| crystal | space group | system | theory | result |
|---|---|---|---|---|
| MgIr₂Sn₂ | P4/nmm | - | HSE06 | energy difference ΔE with respect to the P3̄m1 phase 203.7 meV/atom |
| Be₂HgZn₂Se₅ | R3m | +1.5% [112̄0] uniaxial strain | r2SCAN | volume per atom 21.9 Å³/atom |
| TaCoTe₂ | P2₁/c | P = 6 GPa | PBEsol+DMFT | long-time d-shell moment in the paramagnet (maximum over sites) 0.210 Bohr magnetons; instantaneous d-shell moment (maximum over sites) 1.401 Bohr magnetons; QP mass enhancement 1.241 |
| CSe₂ | Pbcn | P = 2 GPa | rVV10 | enthalpy with the P42/mnm phase taken as zero -20.49 meV/atom |